DFT results

formula & symmetry & system & functional & surface energy [J m⁻²] \\
\hline
PdAl₃ intermetallic & P2₁/m, no. 11 & (100) face & r²SCAN & 0.95 \\